Formula & Space group & Case & Method & Remark & Result \\
\hline
LiSbSe2 & R-3m & - & PBE+D3 & - & calculated minimum direct energy gap 0.600 eV \\
Sn8S3Se5 & C2/m & - & GGA-PBE & - & volume 27 Å³/atom \\
Zr3Si5C4Ge4 & P3m1 & P = 5 GPa & r²SCAN & - & calculated band gap 0.0 eV \\
Cs3Cl2Br & Immm & - & GGA-PBEsol & - & bulk modulus K 14 GPa \\
MoVS4 & - & sheet & GGA-PBEsol & - & density of electronic states g(E) within roughly 0.2 eV on either side of the Fermi level 0.532 states/eV per atom \\
Ag3Zn & Pm-3m & in the unit cell of Hg3Zn & PBE+SOC & - & density of electronic states g(E) within roughly 0.2 eV on either side of the Fermi level 0.347 states/eV per atom \\
TiAgAl2 & P4/mmm & - & EAM (force field) & doubtful: it relaxed to a cell whose proportions differ from the given one's by over 8% & lowest Γ-point phonon frequency excluding acoustic modes (imaginary reported as negative) 117.9 1/cm \\
Y3Si6N11 & P4bm & - & GGA-PBEsol & - & volume 12 Å³/atom \\